Calculated properties

* a-SiO2 with a surface OH coverage of 4.1 per nm², butyltrihydroxysilane adsorbed, surface cell area 1.45 nm²: transition-state theory on r²SCAN+rVV10 (remark: not checked against measurements; one patch of a glass that a learned potential made; the slab has a lower form) Arrhenius activation energy of molecular desorption (250 °C) 1.28 eV, log10 of the prefactor of molecular desorption in s⁻¹ (250 °C) 20.2, log10 of the rate constant of molecular desorption in s⁻¹ (150 °C) 4.9, log10 of the rate constant of molecular desorption in s⁻¹ (250 °C) 7.9, log10 of the rate constant of molecular desorption in s⁻¹ (350 °C) 9.8, log10 of the rate constant of molecular desorption in s⁻¹ (450 °C) 11.2